A surface Co atom (bonded to 9 Co, and to Br and Hf of the adsorbate; 0.1 Å above the adsorbate-free surface's top heavy atom; one of 2 alike) beside intact adsorbed HfBr4 on bare Co(0001) (coverage 1.19 per nm²) was studied in PBEsol ΔSCF on r²SCAN+rVV10 geometries (remark: its lab check passed, but had no case like this; its calibration, in a metal, may not carry over; about the mean of a spin-split line), where its core-level Co 2p3/2 binding energy (from the Fermi level, calibrated to one measured line) equals 778.18 eV.